Calculated properties

[PET-OMat-S (machine-learned potential)] As4Zr3 (space group I-43d, #220): formation energy = -0.9 eV/atom